PBEsol on HSE06 geometries gives the complex formed by Mg substituting for Si and Sc substituting for Si (MgSi–ScSi) in 4H-SiC (4H polytype, charge 0, spin 3/2, on the hexagonal site of Si and the quasi-cubic site of Si, about Cs symmetry, nucleus: C with 2 Si at 1.82 Å, 1 Mg at 2.08 Å and 1 Sc at 2.10 Å, with the most spin) (remark: the ground state is unsure) an isotropic HFCC for ¹³C of 10.7 MHz, a ¹³C anisotropic hyperfine parameter b (A∥ = a + 2b) of 13.3 MHz and a spin density integrated over the atom's Voronoi cell of 0.494 electrons.
PBEsol on HSE06 geometries gives In at a substitutional site (InC) in cubic diamond (C) (charge +1, spin 1, about C3v symmetry, nucleus: C with 4 C at 1.51 to 1.55 Å, 2.27 Å from the atom with the most spin, mean of 3 alike) an isotropic HFCC for ¹³C of 7.51 MHz, a ¹³C anisotropic hyperfine parameter b (A∥ = a + 2b) of 2.10 MHz and a spin density integrated over the atom's Voronoi cell of 0.030 electrons.